Simulation summary

compound; space group; system; method; remark; ∂E^f/∂ε_biax, (001) plane, tensile ε > 0, q = +1, EF = VBM [meV/%]; lowest slope of formation energy vs. tensile strain among defect orientations, uniaxial stress along [100], charge +1, Fermi level at the valence band maximum [meV/%]; maximum strain derivative of the defect formation energy over orientations, uniaxial tension along [100], charge state +1, Fermi level at the VBM [meV/%]
α-quartz silicon dioxide; P3221, trigonal; Hf_Si–Hf_Si, lowest-energy structure taken separately for each charge; r2SCAN; "the supercell may bias an open shell's anisotropy; depends on the cell's size; not checked against measurements"; -92; -66; 3